Calculated properties

[DFT (r2SCAN)] SrBiFeTiO6 (01-12) surface (R3) (remark: may be polar): surface formation energy = 1.00 J/m²
[r²SCAN+U] SrSmCoO4 (I4mm) (remark: without LO-TO splitting): maximum zone-center phonon frequency (no LO-TO splitting) = 635 cm⁻¹
[DD-r²SCANH with spin-orbit coupling] MgGeAs2 (I-42d): difference between the lowest direct and fundamental band gaps (E_dir − Eg) in DD-r2SCANH = 0.00 eV
[DFT (r2SCAN)] pyrochlore Tl2Ru2O7 (311) surface: surface formation energy = 1.04 J/m²
[hybrid DFT (HSE06)] TlSe-type TlInSe2: calculated energy band gap = 1.10 eV [measured: band gap 1.22 eV (single crystal, 300 K, indirect)]
[r²SCAN+rVV10] Mg2HgZnSe4 (I-42m): mean atomic volume = 25.7 Å^3/atom
[DFT (r2SCAN)] tetradymite-type Hf2PTe2: incompressibility = 33 GPa
[DFT (PBEsol)] InTa3N4 (Pm-3m): magnetic moment = 0.00 μ_B/atom
[evGW0] AgMg2GaTe4 (I-42m): calculated energy band gap = 2.66 eV
[DD-RSH-CAM with spin-orbit coupling] Cs2Te3 (Cmc21): calculated energy band gap = 1.53 eV
[r²SCAN+rVV10] Ca4SiAs (I4mm): mean atomic volume = 27.3 Å^3/atom
[strained cells' stresses (r²SCAN)] MgZn2O3 (Cmc21): longitudinal elastic stiffness given to AMSET = 202 GPa
[DFT (r2SCAN)] Sc3AlSi2 (Immm): E_form = -0.72 eV per atom
[DFT (r2SCAN)] CuNpTe2 (P21/c): E_form = -0.92 eV per atom
[anisotropic Eliashberg theory in PBEsol] La3S4 (I-43d): Tc obtained by solving the anisotropic Eliashberg equations = 13.7 K [measured: superconducting temperature 8.3 K]
[DFT (r2SCAN)] Ti3CrAl2 (P-3m1): incompressibility = 109 GPa
[DFT (r2SCAN)] Sc3Rh4Hg (01-15) surface (R-3m): surface formation energy = 1.79 J/m²
[hybrid DFT (HSE06)] Sr2MgH6 (P-3m1): calculated direct gap Eg^dir = 4.15 eV
[DFT (r2SCAN)] Ca3Pd2Ga2 (Pbcm): imaginary part of the interband dielectric function averaged over 800–2500 nm = 43.5, mean absorption cross section per unit volume of a small sphere in water at wavelengths from 700 to 1350 nm = 4.1 μm² per μm³, mean absorption cross section per unit volume of a small sphere in water at wavelengths from 400 to 700 nm = 32.1 μm² per μm³
[hybrid DFT (HSE06)] Cu2BeGeTe4 (I-4): minimum vertical separation between the two lowest conduction bands near the CBM (HSE06, up to 5 eV) = 1.37 eV
[DFT (r2SCAN)] La3Rh4P4 (Immm): E_form = -1.34 eV per atom
[DFT (r2SCAN)] PbBiVO5 (C2/m): mean atomic volume = 15.2 Å^3/atom
[DFT (r2SCAN)] Sr3Mg7Ga4 (C2/m), (001) surface: vacuum work function = 3.30 eV
[DFT (r2SCAN)] Mn6Co5Ge (100) surface (Cmmm): surface formation energy = 2.17 J/m²
[DD-RSH-CAM with spin-orbit coupling] Al2Se3 (Cc): calculated difference between the lowest direct and fundamental band gaps (E_dir − Eg) in DD-RSH-CAM = 0.00 eV
[Boltzmann equation in r²SCAN+U] NdCu3Fe4O12 (Im-3), temperature: 900: mean relative phonon linewidth at 900 K (BTE, r2SCAN+U) = 5.30 %
[HSE06, on the structure from r²SCAN, of the electrons alone, at long wavelengths] CuZnW2O8 (P-1): RI = 2.176, birefringence Δn = 0.199
[r²SCAN+rVV10] Ga4Se (130) surface (I4/m): vacuum work function = 4.48 eV
[HSEsol] In2S (R-3m): calculated energy band gap = 0.00 eV
[DFT (r2SCAN)] MgBe2As2 (P-3m1): κph,a (300 K, r2SCAN BTE) = 13.44 W m-1 K-1, lattice thermal conductivity along the b axis at 300 K (BTE, r2SCAN) = 13.44 W m-1 K-1, κL along c at 300 K (r2SCAN-BTE) = 8.27 W m-1 K-1, thermal-conductivity-weighted median phonon mean free path at 300 K from r2SCAN BTE calculations = 23.4 nm, lattice contribution to the thermal conductivity at 300 K (directional average, single isotope per element, r2SCAN + BTE) = 11.84 W m-1 K-1, Γ_4ph/Γ_total of heat-carrying phonons at 300 K (r2SCAN, BTE) = 13.9 %
[DFT (r2SCAN)] K2NiF4-type Ba2ZrO4: energy separation to the next band at the valence band maximum = 0.53 eV, minimum energy spacing between the highest and second-highest valence bands near the band edge = 0.27 eV, energy separation between the VBM and the opposite-spin valence band edge = 0.00 eV
[perturbation theory (r²SCAN)] Bi3InS6 (R3m): electronic relative permittivity εel provided to AMSET = 10.5